HSE06+SOC run on monoclinic IrSi₃P₃ (space group P2₁, #4) finished: intrinsic S at T = 900 K (DOS scattering model) = -619 uV/K
HSE06+SOC run on orthorhombic MoYB₄ (space group Pbam, #55) finished: intrinsic S at room temperature (DOS scattering model) = -48 uV/K
HSE06+SOC run on tetragonal URh₂O₆ (space group P4₂/mnm, #136) (remark: The electrons are so heavy that they may hop rather than move in bands, which the calculation assumes) finished: intrinsic S at T = 900 K (DOS scattering model) = 1027 uV/K
HSE06+SOC run on tetragonal Ba₅Sb₃F (space group I4/mcm, #140) finished: intrinsic S at T = 600 K (DOS scattering model) = 99 uV/K
HSE06+SOC run on Tl2ZrS3 (space group P21/m) finished: intrinsic S at T = 600 K (DOS scattering model) = 845 uV/K
r²SCAN+SOC run on monoclinic InTe₂Se (space group P2₁/m, #11) (remark: The undoped crystal's own electrons and holes change the coefficient by 10 μV/K or more up to 10²¹ per cm³ at 300 K, up to 10²¹ at 600 K and up to 10²¹ at 900 K, and the second set's often at heavier doping and lower temperature too. Those values, of which some even have their sign reversed, hang on the overlap, and on giving electrons and holes the same relaxation time. r2SCAN can close a real gap) finished: intrinsic S at T = 900 K (DOS scattering model) = 1 uV/K
HSE06+SOC run on trigonal NbAgTeO₆ (space group P3̄1c, #163) finished: intrinsic S at T = 900 K (DOS scattering model) = -1098 uV/K
HSE06+SOC run on Sr5Bi2OS (space group P4/mmm) finished: intrinsic S at T = 600 K (DOS scattering model) = 417 uV/K, intrinsic S at T = 900 K (DOS scattering model) = 298 uV/K
HSE06+SOC run on monoclinic Ba₃Si₂As₄ (space group C2/c, #15) finished: intrinsic S at T = 600 K (DOS scattering model) = -1091 uV/K
r²SCAN+SOC run on trigonal PdMgTeO₆ (space group P3̄1c, #163) finished: intrinsic S at T = 900 K (DOS scattering model) = 359 uV/K
r²SCAN+SOC run on monoclinic GeNb₂O₆ (space group C2/c, #15) finished: intrinsic S at T = 900 K (DOS scattering model) = 512 uV/K
r²SCAN+SOC run on Ge2Sb2Se5 (space group P-3m1) (remark: The undoped crystal's own electrons and holes change the coefficient by 10 μV/K or more up to 10¹⁸ per cm³ at 600 K and up to 10¹⁹ at 900 K, and the second set's often at heavier doping and lower temperature too. Those values hang on the gap, and on giving electrons and holes the same relaxation time. r2SCAN usually makes a gap too narrow. HSE06 gives these bands a gap of 0.38 eV) finished: intrinsic S at room temperature (DOS scattering model) = 27 uV/K, intrinsic S at T = 600 K (DOS scattering model) = -2 uV/K
r²SCAN+SOC run on tetragonal CuHfSiAs (space group P4/nmm, #129) (remark: The undoped crystal's own electrons and holes change the coefficient by 10 μV/K or more up to 10²¹ per cm³ at 300 K, up to 10²¹ at 600 K and up to 10²¹ at 900 K, and the second set's often at heavier doping and lower temperature too. Those values, of which some even have their sign reversed, hang on the overlap, and on giving electrons and holes the same relaxation time. r2SCAN can close a real gap) finished: intrinsic S at room temperature (DOS scattering model) = 4 uV/K, intrinsic S at T = 600 K (DOS scattering model) = 5 uV/K, intrinsic S at T = 900 K (DOS scattering model) = 4 uV/K
HSE06+SOC run on tetragonal Al₃Ru₄B₂ (space group P4/mmm, #123) finished: intrinsic S at T = 600 K (DOS scattering model) = 5 uV/K, intrinsic S at T = 900 K (DOS scattering model) = -4 uV/K
HSE06+SOC run on rhombohedral In₂MgSe₄ (space group R3̄m, #166) finished: intrinsic S at T = 600 K (DOS scattering model) = -969 uV/K
r²SCAN+SOC run on YPtAs (space group P63/mmc) (remark: The undoped crystal's own electrons and holes change the coefficient by 10 μV/K or more up to 10²¹ per cm³ at 300 K, up to 10²¹ at 600 K and up to 10²¹ at 900 K, and the second set's often at heavier doping and lower temperature too. Those values, of which some even have their sign reversed, hang on the overlap, and on giving electrons and holes the same relaxation time. r2SCAN can close a real gap) finished: intrinsic S at room temperature (DOS scattering model) = -9 uV/K, intrinsic S at T = 900 K (DOS scattering model) = -8 uV/K